{"formula": "Cr2MoS6", "sg": "C2/m", "case": "two-dimensional structure, 2 monolayers", "xc": "PBE+D3(BJ)", "mean distance to the nearest neighbour [Å]": 2.276, "height between the outermost atoms [Å]": 8.703, "mean spacing of the layers [Å]": 5.550}
{"formula": "WMoTe4", "sg": "C2/m", "case": "two-dimensional structure, 2 monolayers", "xc": "LDA", "electron affinity [eV]": 4.02}
{"formula": "YSc4N5", "sg": "I4/m", "case": "neutral N monovacancy (next to 4 Sc and 2 Y), 40 atoms per supercell", "xc": "WC", "remark": "doubtful", "net spin moment of the cell [μB]": 0.103, "largest spin moment on one atom [μB]": 0.016}
{"formula": "(100)-oriented GaSb surface", "sg": "I-4m2", "case": "16.6 Å thick film", "xc": "PBE", "surface energy [J/m2]": 0.32}
{"formula": "FeB", "case": "slab cut parallel to the (001) plane, around 7 Å in thickness", "xc": "LDA", "net moment [μB/atom]": 0.63}
{"formula": "(001)-oriented Ta3Ge2Si4 surface", "sg": "C222", "case": "13.2 Å thick film", "xc": "PBEsol", "density of states within about 0.2 eV of the Fermi level [states/eV per atom]": 0.607}
{"formula": "bcc Fe", "sg": "Im-3m", "case": "Zn substitutional, doped with 6.25% zinc", "xc": "PBEsol", "density of states within about 0.4 eV of the Fermi level [states/eV per atom]": 0.976, "spin polarisation near the Fermi level [%]": 17.85, "net spin moment of the cell [μB]": 31.8, "largest spin moment on one atom [μB]": 2.154}
{"formula": "HfZr2N3", "sg": "I4/mmm", "xc": "PBEsol", "energy of formation [eV/atom]": -1.98}
{"formula": "rutile (TiO2)", "observed": "band gap 3.0 eV (rutile)", "xc": "HSE06", "calculated band gap [eV]": 3.32}
{"formula": "(110)-oriented rock-salt LuSe surface", "sg": "Fm-3m", "case": "11.9 Å thick film", "xc": "PBE", "work function [eV]": 3.30}
{"formula": "Hf3S5Se", "sg": "R3", "xc": "PET-OMat-S+D3(BJ) (machine-learned potential)", "shear modulus (Hill average) [GPa]": 25.71, "Young's modulus (Hill average) [GPa]": 62.88, "elastic constant C11 [GPa]": 138.5, "elastic constant C12 [GPa]": 32.72, "elastic constant C13 [GPa]": 7.61, "elastic constant C33 [GPa]": 38.81}
{"formula": "NaYS2", "sg": "R-3m", "case": "Y-site Mg, substituted fraction x = 1/7", "xc": "PBEsol", "remark": "doubtful: it includes the strain energy of another functional's geometry", "substitution energy [eV]": 3.93}